{"formula": "Bi2SiO5", "sg": "Cmc21", "case": "(110) surface, ending in Bi over O, from the bulk band edges", "xc": "hybrid DFT (HSE06)", "ionization energy [eV]": 5.53}